compound & space group & functional & remark & energy of mixing from K3YCl6 and Na3YCl6 in the R-3 structure [meV/atom] \\
\hline
K2NaYCl6 & R-3 & PET-MAD-S 1.6+D3(BJ) (machine-learned potential) & doubtful: the cell and its end members may not have kept one structure & -20.09 \\